Relaxed structures from a DFT study of CHCHCHCHCHCH adsorbed on Pt(111)

They can include metastable forms and reference structures, such as a clean host or a free molecule. Learned potentials proposed many of the starting structures, and made any amorphous part.

A slab (C6H6Pt76), relaxed in rev-vdW-DF2 with the first 38 atoms held:
88
Lattice="12.1874 0 0 -6.0937 10.5546 0 0 0 22.5" pbc="T T F"
Pt 0 0 6
Pt 4.811 0.555 6
Pt 9.622 1.111 6
Pt 2.245 1.667 6
Pt 7.056 2.222 6
Pt -0.321 2.777 6
Pt 4.49 3.333 6
Pt 9.301 3.889 6
Pt 1.924 4.444 6
Pt 6.735 5 6
Pt -0.641 5.555 6
Pt 4.169 6.111 6
Pt -3.207 6.666 6
Pt 1.604 7.222 6
Pt 6.414 7.777 6
Pt -0.962 8.333 6
Pt 3.849 8.888 6
Pt -3.528 9.444 6
Pt 1.283 9.999 6
Pt 3.207 0.37 8.283
Pt 8.018 0.926 8.283
Pt 0.641 1.481 8.283
Pt 5.452 2.037 8.283
Pt 10.263 2.592 8.283
Pt 2.886 3.148 8.283
Pt 7.697 3.703 8.283
Pt 0.321 4.259 8.283
Pt 5.132 4.814 8.283
Pt -2.245 5.37 8.283
Pt 2.566 5.925 8.283
Pt 7.377 6.481 8.283
Pt 0 7.036 8.283
Pt 4.811 7.592 8.283
Pt -2.566 8.147 8.283
Pt 2.245 8.703 8.283
Pt -5.132 9.258 8.283
Pt -0.321 9.814 8.283
Pt 4.49 10.369 8.283
Pt 1.604 0.172 10.522
Pt 11.222 1.289 10.518
Pt 3.87 1.83 10.518
Pt 8.654 2.395 10.523
Pt 1.295 2.961 10.513
Pt 6.095 3.496 10.527
Pt -1.287 4.073 10.522
Pt 8.319 5.186 10.524
Pt -1.622 6.845 10.53
Pt -1.925 9.607 10.523
Pt 6.449 0.687 10.564
Pt 3.548 4.648 10.58
Pt 0.975 5.765 10.58
Pt 5.742 6.299 10.591
Pt 3.21 7.408 10.627
Pt -4.223 7.954 10.564
Pt 0.661 8.493 10.59
Pt 5.41 9.061 10.604
Pt 2.906 10.142 10.607
Pt 0.066 0.088 12.8
Pt 4.83 0.514 12.831
Pt 9.648 1.213 12.805
Pt 2.283 1.645 12.819
Pt 7.065 2.218 12.841
Pt -0.328 2.793 12.816
Pt 4.513 3.226 12.831
Pt 9.279 3.905 12.827
Pt 1.888 4.338 12.804
Pt 6.761 4.945 12.816
Pt -0.721 5.519 12.827
Pt -3.242 6.66 12.834
Pt -1.025 8.319 12.819
Pt -3.515 9.448 12.832
Pt 6.452 7.823 12.924
Pt 1.287 10.048 12.929
Pt 4.175 5.945 12.958
Pt 1.49 7.113 12.957
Pt 3.902 9.011 13.102
C 5.141 8.138 14.485
C 2.421 9.314 14.489
C 4.769 6.792 14.914
C 1.698 8.12 14.918
C 3.48 6.173 15.002
C 2.131 6.757 15.002
H 5.592 8.796 15.243
H 2.59 10.094 15.245
H 5.574 6.23 15.405
H 0.737 8.32 15.41
H 3.498 5.187 15.477
H 1.399 6.093 15.474

A slab (C6H6Pt76), relaxed in rev-vdW-DF2 with the first 38 atoms held:
88
Lattice="12.1874 0 0 -6.0937 10.5546 0 0 0 22.5" pbc="T T F"
Pt 0 0 6
Pt 4.811 0.555 6
Pt 9.622 1.111 6
Pt 2.245 1.667 6
Pt 7.056 2.222 6
Pt -0.321 2.777 6
Pt 4.49 3.333 6
Pt 9.301 3.889 6
Pt 1.924 4.444 6
Pt 6.735 5 6
Pt -0.641 5.555 6
Pt 4.169 6.111 6
Pt -3.207 6.666 6
Pt 1.604 7.222 6
Pt 6.414 7.777 6
Pt -0.962 8.333 6
Pt 3.849 8.888 6
Pt -3.528 9.444 6
Pt 1.283 9.999 6
Pt 3.207 0.37 8.283
Pt 8.018 0.926 8.283
Pt 0.641 1.481 8.283
Pt 5.452 2.037 8.283
Pt 10.263 2.592 8.283
Pt 2.886 3.148 8.283
Pt 7.697 3.703 8.283
Pt 0.321 4.259 8.283
Pt 5.132 4.814 8.283
Pt -2.245 5.37 8.283
Pt 2.566 5.925 8.283
Pt 7.377 6.481 8.283
Pt 0 7.036 8.283
Pt 4.811 7.592 8.283
Pt -2.566 8.147 8.283
Pt 2.245 8.703 8.283
Pt -5.132 9.258 8.283
Pt -0.321 9.814 8.283
Pt 4.49 10.369 8.283
Pt 1.619 0.194 10.517
Pt 11.207 1.307 10.523
Pt 1.284 2.973 10.531
Pt -1.304 4.077 10.525
Pt 0.973 5.739 10.533
Pt -1.617 6.853 10.524
Pt 0.655 8.51 10.537
Pt -1.916 9.622 10.516
Pt 6.452 0.736 10.555
Pt 3.872 1.871 10.55
Pt 8.629 2.394 10.592
Pt 6.109 3.507 10.562
Pt 3.563 4.611 10.593
Pt 8.313 5.185 10.569
Pt 5.778 6.305 10.553
Pt 3.224 7.389 10.578
Pt -4.217 7.965 10.61
Pt 5.442 9.068 10.566
Pt 2.916 10.141 10.593
Pt 0.034 0.097 12.766
Pt 4.816 0.492 12.776
Pt 9.648 1.142 12.849
Pt 2.242 1.679 12.817
Pt -0.307 2.817 12.828
Pt 9.35 3.915 12.843
Pt 1.906 4.462 12.834
Pt -0.625 5.569 12.822
Pt -3.152 6.676 12.838
Pt 1.604 7.217 12.843
Pt -0.935 8.324 12.832
Pt -3.474 9.476 12.834
Pt 1.305 9.985 12.845
Pt 4.454 3.316 12.94
Pt 6.768 5.027 12.866
Pt 4.174 6.119 12.879
Pt 7.14 2.236 12.992
Pt 6.506 7.863 12.984
Pt 3.833 8.926 13.017
C 5.828 2.406 14.485
C 5.11 8.666 14.53
C 5.937 4.957 14.805
C 4.995 6.12 14.816
C 5.257 3.637 14.928
H 5.531 1.495 15.025
C 5.667 7.436 14.97
H 5.416 9.575 15.068
H 6.843 5.066 15.429
H 4.088 5.997 15.437
H 4.457 3.576 15.682
H 6.465 7.487 15.728

A slab (C6H6Pt76), relaxed in rev-vdW-DF2 with the first 38 atoms held:
88
Lattice="12.1874 0 0 -6.0937 10.5546 0 0 0 22.5" pbc="T T F"
Pt 0 0 6
Pt 4.811 0.555 6
Pt 9.622 1.111 6
Pt 2.245 1.667 6
Pt 7.056 2.222 6
Pt -0.321 2.777 6
Pt 4.49 3.333 6
Pt 9.301 3.889 6
Pt 1.924 4.444 6
Pt 6.735 5 6
Pt -0.641 5.555 6
Pt 4.169 6.111 6
Pt -3.207 6.666 6
Pt 1.604 7.222 6
Pt 6.414 7.777 6
Pt -0.962 8.333 6
Pt 3.849 8.888 6
Pt -3.528 9.444 6
Pt 1.283 9.999 6
Pt 3.207 0.37 8.283
Pt 8.018 0.926 8.283
Pt 0.641 1.481 8.283
Pt 5.452 2.037 8.283
Pt 10.263 2.592 8.283
Pt 2.886 3.148 8.283
Pt 7.697 3.703 8.283
Pt 0.321 4.259 8.283
Pt 5.132 4.814 8.283
Pt -2.245 5.37 8.283
Pt 2.566 5.925 8.283
Pt 7.377 6.481 8.283
Pt 0 7.036 8.283
Pt 4.811 7.592 8.283
Pt -2.566 8.147 8.283
Pt 2.245 8.703 8.283
Pt -5.132 9.258 8.283
Pt -0.321 9.814 8.283
Pt 4.49 10.369 8.283
Pt 1.613 0.17 10.525
Pt 6.427 0.735 10.531
Pt 11.235 1.289 10.518
Pt 3.855 1.839 10.536
Pt 6.087 3.517 10.535
Pt -4.167 7.932 10.525
Pt 5.459 9.056 10.527
Pt -1.904 9.607 10.528
Pt 2.886 10.189 10.526
Pt 8.673 2.436 10.57
Pt 1.302 2.983 10.576
Pt -1.281 4.079 10.567
Pt 3.508 4.627 10.604
Pt 8.338 5.165 10.579
Pt 0.976 5.738 10.572
Pt 5.735 6.275 10.577
Pt -1.588 6.829 10.564
Pt 3.205 7.394 10.558
Pt 0.669 8.486 10.579
Pt 4.826 0.538 12.834
Pt 9.611 1.112 12.821
Pt 2.271 1.574 12.828
Pt 7.061 2.229 12.829
Pt -0.346 2.682 12.79
Pt 4.523 3.293 12.825
Pt 6.714 5.004 12.843
Pt -3.209 6.676 12.828
Pt 6.434 7.771 12.832
Pt -0.94 8.35 12.837
Pt 3.886 8.95 12.802
Pt -3.503 9.412 12.823
Pt 1.29 10.041 12.84
Pt -6.07 10.521 12.824
Pt -0.615 5.582 12.878
Pt 9.325 3.899 13.011
Pt 1.893 4.285 12.972
Pt 4.161 6.156 12.97
Pt 1.632 7.303 12.959
C 2.725 6.48 14.462
C 2.328 5.143 14.92
C -0.285 5.318 14.924
C 9.7 4.021 14.967
C 1.008 4.579 14.988
H 3.138 7.174 15.21
H -0.167 6.346 15.309
H 0.954 3.586 15.448
H 3.103 4.588 15.465
H 8.925 3.542 15.577
C -1.439 4.614 15.565
H -1.42 4.604 16.667

A slab (C6H6Pt76), relaxed in rev-vdW-DF2 with the first 38 atoms held:
88
Lattice="12.1874 0 0 -6.0937 10.5546 0 0 0 22.5" pbc="T T F"
Pt 0 0 6
Pt 4.811 0.555 6
Pt 9.622 1.111 6
Pt 2.245 1.667 6
Pt 7.056 2.222 6
Pt -0.321 2.777 6
Pt 4.49 3.333 6
Pt 9.301 3.889 6
Pt 1.924 4.444 6
Pt 6.735 5 6
Pt -0.641 5.555 6
Pt 4.169 6.111 6
Pt -3.207 6.666 6
Pt 1.604 7.222 6
Pt 6.414 7.777 6
Pt -0.962 8.333 6
Pt 3.849 8.888 6
Pt -3.528 9.444 6
Pt 1.283 9.999 6
Pt 3.207 0.37 8.283
Pt 8.018 0.926 8.283
Pt 0.641 1.481 8.283
Pt 5.452 2.037 8.283
Pt 10.263 2.592 8.283
Pt 2.886 3.148 8.283
Pt 7.697 3.703 8.283
Pt 0.321 4.259 8.283
Pt 5.132 4.814 8.283
Pt -2.245 5.37 8.283
Pt 2.566 5.925 8.283
Pt 7.377 6.481 8.283
Pt 0 7.036 8.283
Pt 4.811 7.592 8.283
Pt -2.566 8.147 8.283
Pt 2.245 8.703 8.283
Pt -5.132 9.258 8.283
Pt -0.321 9.814 8.283
Pt 4.49 10.369 8.283
Pt 6.4 0.728 10.528
Pt 11.227 1.279 10.543
Pt 1.314 2.963 10.523
Pt -1.301 4.066 10.544
Pt 5.789 6.255 10.526
Pt -1.597 6.832 10.528
Pt 3.209 7.409 10.53
Pt -4.158 7.914 10.531
Pt 0.656 8.514 10.533
Pt 5.461 9.036 10.511
Pt -1.924 9.606 10.536
Pt 1.627 0.188 10.57
Pt 3.825 1.834 10.616
Pt 8.651 2.395 10.593
Pt 6.042 3.49 10.578
Pt 3.529 4.609 10.562
Pt 8.352 5.111 10.602
Pt 0.986 5.714 10.571
Pt 2.906 10.232 10.617
Pt -0.232 2.822 12.692
Pt 4.807 0.483 12.842
Pt 6.952 2.191 12.81
Pt -0.622 5.585 12.815
Pt 4.199 6.142 12.805
Pt 1.612 7.268 12.841
Pt 6.435 7.691 12.834
Pt -0.96 8.299 12.838
Pt 3.84 8.866 12.838
Pt -3.509 9.312 12.833
Pt 1.266 9.995 12.843
Pt 6.093 10.379 12.772
Pt 1.943 4.546 12.946
Pt 6.714 4.961 12.857
Pt -3.193 6.596 12.852
Pt 9.68 1.08 13.041
Pt 2.182 1.466 12.987
Pt 4.417 3.33 13.015
Pt 9.281 3.872 13.036
C 2.932 3.662 14.477
C 9.49 2.568 14.566
C -0.144 2.586 14.745
C 2.451 2.35 14.946
C 1.111 1.823 14.951
C 10.719 1.95 14.962
H -0.107 3.625 15.11
H 8.607 2.416 15.198
H 3.374 4.328 15.235
H 1.004 0.837 15.421
H 3.171 1.788 15.555
H 10.661 1.125 15.687
